formula & system & theory & remark & result \\
\hline
amorphous ternary oxide containing gallium and zinc in a mole ratio of 1 to 5 & Zn atom (bonded to 4 O at 1.91 to 2.09 Å), defect-free, quenched sample 4 & r²SCAN & such values missed their lab check; a learned potential made the glass & quadrupole coupling C_Q of ⁶⁷Zn 27.0 MHz; field-gradient asymmetry η 0.19 \\
amorphous ternary oxide containing indium and zinc in a mole ratio of 1 to 5 & Zn atom (bonded to 4 O; 3.90 Å from the defect) at an O vacancy holding one H (charge -1; as H on metal; the missing O was bonded to 1 In and 3 Zn; nearest metals Zn at 1.6 Å, Zn at 1.9 Å, In at 2.1 Å, Zn at 2.5 Å and Zn at 3.1 Å) & HSE06 on r2SCAN geometries & such values missed their lab check; a learned potential made the glass; it may ionize in a larger cell; metals trap two of the electrons, and in HSE06 such forms are almost never as stable as charge +1 & quadrupole coupling C_Q of ⁶⁷Zn 24.2 MHz \\